Simulation summary

a-InGaZnO4 at a low density of 5.53 g/cm³, O atom (bonded to 1 In, 1 Ga and 1 Zn at 1.82 to 2.05 Å), defect-free, quenched sample 4
functional: LAK on r²SCAN geometries
remark: such values missed their lab check; a learned potential made the glass
NQCC C_Q for ¹⁷O: 3.63 MHz